Calculated properties

At the HSE06 level, a random solid solution of Ba1.5Sr0.5CuO3 (space group Immm) shows a calculated band gap of 2.63 eV.